crystal & symmetry & case & measured & method & remark & result \\
\hline
Hf3Zr2N5 & C2/m & (100) surface, 14.0 Å film & - & GGA-PBE & - & mean distance to the closest neighbouring atom 2.182 angstrom; slab thickness between the outermost nuclei 12.58 angstrom; minimum atomic pair distance r$_{min}$ 2.034 angstrom \\
B$_3$N$_2$P & Imm2 & (100) surface, 4.1 Å slab & - & LDA & - & mean distance to the closest neighbouring atom 1.573 angstrom; slab thickness between the outermost nuclei 3.502 angstrom; minimum atomic pair distance r$_{min}$ 1.460 angstrom \\
ordered PdSi$_{0.25}$Ge$_{0.75}$ & P2$_1$/m & - & - & r²SCAN & - & DOS within ~0.4 eV of E$_F$ 0.267 states/eV per atom \\
ordered Sc$_{0.5}$In$_{0.5}$N & R3m & - & - & r²SCAN & - & cell volume per atom 15.0 Å³ per atom \\
KLiTi4O8 & F-43m & neutral O vacancy (4-fold site), 28-atom cell & - & GGA-PBE & - & average nearest-neighbor outward relaxation at the defect site 0.180 angstrom; largest displacement of a host atom 0.271 angstrom \\
C$_4$CrTi$_4$V & P$\bar{1}$ & S dopant on a C site (next to 2 Cr, 3 Ti and 1 V), 1/12 substitution & - & WC & - & DOS within ~0.4 eV of E$_F$ 0.597 states/eV per atom \\
K2NiF4-type Ba$_2$O$_4$Ru & - & (001) surface, 6.7 Å slab & - & GGA-PBE & - & work function Φ 1.84 eV \\
Al$_8$KLa & C2/m & (010) surface, 8.9 Å slab & - & GGA-PBE & - & DOS within ~0.2 eV of E$_F$ 0.436 states/eV per atom \\
Ge$_2$O$_8$TiZr & Immm & - & - & GGA-PBE & - & length of lattice vector a 6.005 angstrom; unit-cell parameter b 6.533 angstrom; lattice constant c 6.653 angstrom \\
zinc-blende tantalum carbide & - & - & TaC (NaCl type, Fm-3m): density 14.5 g/cm³ (X-ray density) & GGA-PBEsol & - & length of lattice vector a 4.794 angstrom; crystallographic density D$_x$ 11.63 g/cm³; mean distance to the closest neighbouring atom 2.076 angstrom; minimum atomic pair distance r$_{min}$ 2.076 angstrom \\
AlGa$_2$P$_3$ & P3m1 & neutral Al antisite on the Ga site (site 3 of 4), 48-atom cell, chemical potentials of the pure elements & - & GGA-PBE & doubtful: it includes the strain energy of another functional's geometry & formation energy E$_f$ -0.46 eV \\
TaS$_2$ (tantalum disulfide) & R$\bar{3}$m & isolated sheet, 2-layer slab & - & WC & doubtful: it includes the strain energy of another functional's geometry & cleavage energy 0.15 J m-2 \\